RPBE gives the (0001) face of Fe2Ir3 in R-3m, rhombohedral (remark: on (0001), nearest to Ir) a DFT-RPBE O2 dissociation barrier starting from the gas-phase molecule of 0.21 eV.
RPBE gives the (1 1 1) face of PtZnGe in F-43m, cubic (remark: on the Ge side of (111)) a DFT-RPBE O2 dissociation barrier starting from the gas-phase molecule of 0.00 eV.